Computed values

Calculations on the (010) surface of CdZn3Se2Te2 (Cm) (4.2 Å film) with r²SCAN+D3(BJ) yield an electron affinity χ of 3.04 eV.
Calculations on a neutral Al vacancy (4-fold site) in RhZn2Al6 (P31m) (27-atom cell) with OFR2 yield an electronic DOS in a window of about ±0.4 eV centered on the Fermi energy of 0.383 states/eV per atom.
Calculations on Ni2VPO7 (Cm) with TASK yield a computed widest band gap in the vicinity of the Fermi level of 1.710 eV and a computed E_LUMO − E_HOMO of 1.710 eV.
With optB86b-vdW, we obtain for a film, in (11-20) orientation, of Mg2PbS3 (≈8-Å-thick layer, indices in the ordered crystal's lattice basis) a computed lowest direct band-gap energy E_dir of 1.608 eV.
With HSE06, we obtain for Ag_Cu in Co2CuMnN (No. 10) (1 of 6 replaced) (remark: doubtful) a ΔE_sub of 0.11 eV.
With GGA-PBEsol, we obtain for Co_Mn (site 4 of 4) in HfMn8Ta3 (No. 156) (with 12.5% cobalt) an electronic DOS in a window of about ±0.4 eV centered on the Fermi energy of 1.338 states/eV per atom, a spin polarization P close to the Fermi level of -2.60 %, a net spin magnetization integrated over the cell of 0.459 μB and a maximum site-projected spin moment of 0.297 μB.
With HSE06, we obtain for the (100) O6ScTaZr surface (No. 102) (thickness t = 9.6 Å) an ionisation energy of 8.78 eV.
With SevenNet-l3i5 (machine-learned potential), we obtain for the (110) Ca2PdPt surface (No. 225) (thickness t = 4.9 Å) a surface energy per unit area of 0.41 J/m².
Calculations on Ga4Ir5Ru (No. 123) with r²SCAN yield a formation energy per atom of -0.29 eV/atom.
With r²SCAN+rVV10, we obtain for Pb_Ag in AgCs2NbS4 (No. 2) (1 of 4 replaced) (remark: doubtful: it includes the strain energy of another functional's geometry) a ΔE_sub of 1.26 eV.
Calculations on Zr substituting for Nb in NbMo7 (R-3m) (1 in 4) with r²SCAN+SOC yield an electronic DOS in a window of about ±0.4 eV centered on the Fermi energy of 0.499 states/eV per atom.
With revTPSS, we obtain for the (001) surface of AlSiP3 (Pnma) (6.1 Å film) a computed lowest direct band-gap energy E_dir of 1.545 eV.
Calculations on ordered OsSbTe0.5S0.5 (No. 2) with PET-MAD-S 1.6 (machine-learned potential) yield a bulk modulus B0 of 131 GPa.
Calculations on the (100) surface of YMnSiN (P4/nmm) (5.4 Å film) with PBEsol+DMFT yield a largest lasting magnetic moment of any d shell in the paramagnetic regime of 2.889 μB and a largest instantaneous d-shell moment m_inst of 3.172 μB.
With r²SCAN, we obtain for neutral Ru_Mo (next to 8 Mo) in Mo8Ru (No. 139) (27-atom supercell) an avg. 1NN radial relaxation around the defect (+ outward, − inward) of 0.015 Å and a largest displacement of a host atom of 0.031 Å.
Calculations on Cd_Zn in RuSc2Zn4 (No. 129) (1 of 16 replaced) with HSE06 yield an electronic DOS in a window of about ±0.4 eV centered on the Fermi energy of 0.162 states/eV per atom.